Calculated properties

At the r2SCAN ΔSCF on r2SCAN+rVV10 geometries level, an N atom (bonded to 2 C and Si, and to Zn of the surface; one of 2 alike) of intact adsorbed SiMe2(NMe2)2 on (0001)-oriented wurtzite-phase ZnO, surface-hydroxylated to 5.6 bridging OH groups/nm² (coverage 0.92 per nm²) (remark: not checked against measurements; the slab has an unscreened polarization field; a bond of the surface opens) shows a core-level N 1s binding-energy shift (relative to N bonded to 2 C and Si in gaseous SiMe2(NMe2)2) of -1.35 eV, an initial-state part of the N 1s shift (relative to N bonded to 2 C and Si in gaseous SiMe2(NMe2)2) of 0.20 eV and a final-state (screening) part of the N 1s shift (relative to N bonded to 2 C and Si in gaseous SiMe2(NMe2)2) of -1.55 eV.
According to HSE06 ΔSCF, an N atom (bonded to 1 H at 1.01 Å, 1 Al at 1.91 Å and 2 Ga at 1.96 to 1.97 Å; bonded to the added H; 6.1 Å into the Al0.25Ga0.75N from the interface at the N face (000-1) of Al0.25Ga0.75N) at interstitial H (charge +1; 5.1 Å into the Al0.25Ga0.75N from the interface at the N face (000-1) of Al0.25Ga0.75N) in a stack of Al₀.₂₅Ga₀.₇₅N with Si₃N₄ films on its polar faces (remark: atoms' shifts narrowly missed their lab check; one small model of the interface) has a core-level N 1s binding-energy shift (relative to the same atom without the defect) of 1.38 eV.
According to PBEsol ΔSCF on r2SCAN+rVV10 geometries, an N atom (bonded to C and Mo, and to 2 Ru of the surface) of intact adsorbed Mo(NtBu)2(NMe2)2 on Ru(0001), with a quarter layer of O in hcp hollows (2×2) (coverage 0.57 per nm²) (remark: not checked against measurements) has a core-level N 1s binding-energy shift (relative to N bonded to C and Mo in gaseous Mo(NtBu)2(NMe2)2, after adding the adsorbate-free surface's work function) of 0.76 eV.
According to PBEsol ΔSCF on r2SCAN+rVV10 geometries, an N atom (in NH2; bonded to 2 H, and to 2 W of the surface; one of 2 alike) of the adsorbed product of the step N2H4 → NH2* + NH2* (N2H4 dissociates at its N-N bond) on bare W(110) slab (coverage 0.88 per nm²) (remark: not checked against measurements; the product may have lower forms) has a core-level N 1s binding-energy shift (relative to N bonded to 2 H and N in gaseous N2H4, after adding the adsorbate-free surface's work function) of -2.70 eV.
At the HSE06 ΔSCF on r2SCAN+rVV10 geometries level, an N atom (in a molecule with no bond to the surface; bonded to 2 C) of intact adsorbed 1,2,4-triazole on α-cristobalite SiO₂(101) with OSiMe3 and OH coverages of 2.4 and 2.4 nm⁻² (coverage 0.61 per nm²) (remark: not checked against measurements; one of several forms of this termination) shows a core-level N 1s binding-energy shift (relative to N bonded to 2 C in gaseous triazole) of -0.97 eV.
At the PBEsol ΔSCF on r2SCAN+rVV10 geometries level, an N atom (in C8H24N4Ta; bonded to 2 C and Ta, and to Hf of the surface) of the adsorbed product of the step O-H* + Ta(NMe2)5 → O-Ta(NMe2)4* + HNMe2 on hydroxylated m-HfO₂(1̄11) surface with terminal OH, bridging OH and H₂O coverages of 2.3, 2.3 and 2.3 nm⁻² (coverage 0.76 per nm²) (remark: not checked against measurements; the product may have lower forms) shows a core-level N 1s binding-energy shift (relative to N bonded to 2 C and Ta in gaseous Ta(NMe2)5, a mean over 5 such atoms) of -0.49 eV.
According to HSE06 ΔSCF on r2SCAN geometries, Tc substituting for Ga in wurtzite GaN [P6₃mc] (charge 0, atom: N with 3 Ga at 1.94 to 1.95 Å and 1 Tc at 2.00 Å, 2.0 Å from the defect) (remark: such values missed their lab check) has a core-level N 1s binding-energy shift (relative to the perfect crystal) of -0.08 eV.
According to r2SCAN ΔSCF, C substituting for B in hexagonal BN (at the measured lattice, charge -1, atom: N with 2 B at 1.43 Å and 1 C at 1.49 Å, 1.5 Å from the defect) (remark: such values missed their lab check) has a core-level N 1s binding-energy shift (relative to the perfect crystal) of -1.12 eV, an initial-state part of the N 1s shift (relative to the perfect crystal) of -0.79 eV and a final-state (screening) part of the N 1s shift (relative to the perfect crystal) of -0.33 eV.
At the r2SCAN ΔSCF on r2SCAN+rVV10 geometries level, an N atom (in a molecule with no bond to the surface; bonded to 2 N; accepting an H bond from O) of intact adsorbed benzotriazole on hydroxylated (0001) surface of α-Al₂O₃ with a bridging OH density of 15.3 nm⁻² (coverage 0.73 per nm²) (remark: not checked against measurements) shows a core-level N 1s binding-energy shift (relative to N bonded to 2 N in gaseous benzotriazole) of -1.26 eV, an initial-state part of the N 1s shift (relative to N bonded to 2 N in gaseous benzotriazole) of -0.32 eV and a final-state (screening) part of the N 1s shift (relative to N bonded to 2 N in gaseous benzotriazole) of -0.94 eV.
According to r2SCAN ΔSCF on HSE06 geometries, an N atom (bonded to 1 Si at 1.85 Å and 3 Ga at 1.94 to 2.00 Å; bonded to the added Si; 1.4 Å into the GaN from the interface at the Ga face (0001) of GaN) at a Ga dangling bond (backed by three N) with Si in place of the Ga (charge 0; 0.6 Å into the GaN from the interface at the Ga face (0001) of GaN) in a stack of GaN with SiO₂ films on its polar faces (remark: atoms' shifts narrowly missed their lab check; one small model of the interface) has a core-level N 1s binding-energy shift (relative to the same atom without the defect) of 0.13 eV.
According to HSE06 ΔSCF on r2SCAN geometries, S substituting for N neighboring a N vacancy in 2H-AlN (charge -2, atom: N with 4 Al at 1.84 to 2.07 Å, 3.1 Å from the defect) (remark: such values missed their lab check) has a core-level N 1s binding-energy shift (relative to the perfect crystal) of -1.84 eV.
At the PBEsol ΔSCF on r2SCAN geometries level, an N atom (bonded to 1 Al at 1.86 Å and 3 Ta at 2.11 to 2.34 Å; bonded to the added Al; in the electrode's outer plane) at Al on Ta's site (0.3 Å outside the electrode's outer plane) in a stack of monoclinic HfO2(001) between TaN(001) electrodes (remark: atoms' shifts narrowly missed their lab check; one small model of the interface; the stack has a lower, rebuilt form; includes a wider rearrangement of the stack) shows a core-level N 1s binding-energy shift (relative to the same atom without the defect) of -0.72 eV, an initial-state part of the N 1s shift (relative to the same atom without the defect) of -0.85 eV and a final-state (screening) part of the N 1s shift (relative to the same atom without the defect) of 0.13 eV.